crystal	symmetry	case	functional	remark	result	experiment
AlAs₆Ga₆InP₂	Cm	-	DFT (LDA)	-	heat of formation -0.3 eV/atom	-
FeKS₂	C2/c	Sb_{S} defect, 1 in 16	DFT-PBE	-	a-axis lattice constant 7.128 Å; length of lattice vector b 11.54 Å; lattice parameter c 5.318 Å; average distance from the impurity site to the 2 nearest atoms 2.521 Å; per-atom volume change ΔV/V_0 1.313 %	-
zinc-blende TeZn	-	(110) surface plane, 6.4 Å film	SevenNet-l3i5 (machine-learned potential)	-	surface energy γ 0.2 J/m2	surface energy 0.56 J/m² ((110) face, fracture energy, fracture experiments)
Co₂NiRuSi₈	Cmmm	-	DFT-PBEsol	-	heat of formation -0.5 eV/atom	-
N₃NbTiV	C2	-	DFT-PBEsol	-	V/N 9 Å³ per atom	-
Al₂AsP	Cm	(010) surface plane, 9.9 Å film	PBE+D3	-	electron affinity χ 4.4 eV	-
half-Heusler CdLiP	F4̄3m	-	DFT (LDA)	-	V/N 18 Å³ per atom	-
Al₆As₃P₂Sb	P31m	-	DFT-PBE	-	heat of formation -0.5 eV/atom	-
GaInSeTe	R3m	-	MACE-MPA-0+D3(BJ) (machine-learned potential)	-	single-crystal elastic constant C44 14.29 GPa; ν_VRH 0.242	-
In₄SSeTe₂	Cm	-	DFT-r2SCAN	doubtful: it includes the strain energy of another functional's geometry	heat of formation -0.6 eV/atom	-
GeNi₂Si	P2₁	-	MACE-MPA-0 (machine-learned potential)	-	G_VRH 44.60 GPa; Young's modulus (Voigt–Reuss–Hill average) 122.2 GPa	-
NbO₄W	P2₁/c	-	DFT (LDA)	-	density of states within about 0.4 eV of the Fermi energy 0.933 states/eV per atom	-